First-principles data

Crystal; Space group; Case; Functional; Average nearest-neighbour interatomic distance [Å]; Film thickness t from the outermost nuclear positions [Å]; min. internuclear distance [Å]
Ga3NSb2; I-4m2; (100) face, 3.9 Å film; DFT (PBEsol); 2.247; 4.268; 1.839